r2SCAN run on In3O4F (space group Cc, no. 9) finished: average Bader volume of In = 12.1 Å^3, average Bader volume of O = 14.3 Å^3, average Bader volume of F = 14.1 Å^3
r2SCAN run on Nb3Mn (space group Immm, no. 71) finished: 450 nm reflectance = 58 %, 550 nm reflectance = 63 %, 633 nm reflectance = 67 %, 650 nm reflectance = 67 %
r2SCAN+rVV10 run on Ag3ThI2Br6 (space group C2/m, no. 12) finished: formation enthalpy = -0.96 eV atom⁻¹
r2SCAN+U run on K3CoO3 (space group P63/m) finished: principal EFG component Vzz at the K site = 4.05 ×10²¹ V/m², electric field gradient asymmetry η at the potassium nucleus = 0.24, absolute value of the nuclear quadrupole coupling constant of potassium = 5.90 MHz, max. NQR freq. (K) = 2.98 MHz, principal EFG component Vzz at the Co site = 11.1 ×10²¹ V/m², electric field gradient asymmetry η at the cobalt nucleus = 0.00